Calculated properties

Within r2SCAN meta-GGA, Cu self-diffusion along the Σ7 (321)[-111] symmetric tilt grain boundary in fcc Cu (remark: this method missed its lab check) is found to have a V_Cu migration barrier along [-111] of 0.56 eV, a V_Cu migration barrier along [1-45] of 0.56 eV, an energy barrier for migration of copper self-interstitials parallel to [-111] of 0.77 eV and an energy barrier for migration of copper self-interstitials parallel to [1-45] of 0.85 eV.